DFT results

K8P2Po [Immm, orthorhombic] was studied in r²SCAN+rVV10, where its energy above hull equals 9 meV/atom, its cohesive energy equals 2.09 eV/atom, its density equals 2.55 g/cm³ and its formation energy with spin-orbit coupling equals -0.531 eV/atom.

thallium chromium oxide (TlCrO4) [Pnma, orthorhombic] was studied in r²SCAN, where its electron density of states mass equals 7.7 m_e, its effective density of conduction states at 300 K equals 5.4e+20 per cm³, its distance to the next conduction band equals 0.00 eV, its hole mass equals 4.6 m_e, its hole density of states mass equals 5.9 m_e and its effective density of valence states at 300 K equals 3.6e+20 per cm³.

rubidium beryllium scandium selenide (RbBeScSe3) [P2_1/m, monoclinic] was studied in r²SCAN+rVV10 shifted to the HSE06 gap, where its refractive index at 589 nm (at 29° from c) equals 2.30, its refractive index at 589 nm (at 51° from a) equals 2.52 and its refractive index at 589 nm (along b) equals 2.56.

YPb2 intermetallic [Cmcm, orthorhombic] was studied in r²SCAN, where its permittivity at 633 nm (ε1) equals -7.0 and its permittivity at 633 nm (ε2) equals 18.

Mo2(PO4)3 [P1, triclinic] was studied in r²SCAN+U, where its hole mass (at 19° from the normal to the ab plane) equals 3.3 m_e, its hole mass (at 10° from a) equals 4.0 m_e and its hole mass (at 20° from [011]) equals 22 m_e.

Within r²SCAN, Pr2Mn3Cu9P7 [P-6] is found to have an energy of formation of -0.6 eV/atom.

Within r²SCAN+U, plutonium fluoride (Pu2F5) [Ibam, orthorhombic] is found to have a resistivity times mean free path along worst axis of 97.6 ×10⁻¹⁶ Ω m².

Within r²SCAN+rVV10, magnesium antimonide (MgSb) [Pnma, orthorhombic] is found to have a states at the Fermi level of 0.19 per eV per atom.

Within r²SCAN, SrNi2IrGa4 [R-3m] is found to have a mean Bader charge (Sr) of 1.34 e, a mean Bader charge (Ni) of -0.36 e, a mean Bader charge (Ir) of -1.13 e and a mean Bader charge (Ga) of 0.12 e.

Ca3MgAl intermetallic [Pm-3m, cubic] was studied in r²SCAN, where its reflectance (450 nm) equals 50 %, its reflectance (550 nm) equals 45 %, its reflectance (633 nm) equals 57 % and its reflectance (650 nm) equals 61 %.

Within r²SCAN, SrPd4In6 intermetallic [I-42m, tetragonal] is found to have a permittivity at 633 nm (ε1) of 0.47 and a permittivity at 633 nm (ε2) of 23.

Within r²SCAN, CaRuPF [P4/nmm, tetragonal] is found to have an interband ε2 (0.5 eV) of 0.04, an interband ε2 (0.75 eV) of 1.8, an interband ε2 (1 eV) of 3.5, an interband ε2 (1.25 eV) of 3.8, an interband ε2 (1.5 eV) of 4.5 and an interband ε2 (2 eV) of 12.

Within r²SCAN+rVV10, rubidium potassium aluminum arsenide (Rb2KAlAs2) [Ibam, orthorhombic] is found to have a mean Bader charge (Rb) of 0.73 e, a mean Bader charge (K) of 0.72 e, a mean Bader charge (Al) of 1.91 e and a mean Bader charge (As) of -2.04 e.

Within r²SCAN + SOC, TlHF3 [C2/c] is found to have a valence spin splitting of 0.00 meV, a valence spin splitting coefficient α of 0.00 eV Å, a conduction spin splitting of 0.00 meV and a conduction spin splitting coefficient α of 0.00 eV Å.

Within r²SCAN+rVV10, K2UGeS4 [P2/m, monoclinic] is found to have an energy above hull of 66 meV/atom, a cohesive energy of 4.37 eV/atom, a density of 4.23 g/cm³ and a formation energy with spin-orbit coupling of -1.339 eV/atom.

Within r²SCAN, Zr3Ga5 intermetallic [Cmcm, orthorhombic] (remark: metallic, and in good metals electrons carry most of the heat) is found to have an electronic thermal conductivity by Wiedemann Franz at 300 K of 18 W/(m K), a bulk over shear modulus of 1.99, a longitudinal sound speed of 5.24 km/s, a transverse sound speed of 2.88 km/s, a mean sound speed of 3.21 km/s, a Debye temperature of 366 K and a minimum lattice thermal conductivity of 0.90 W/(m K).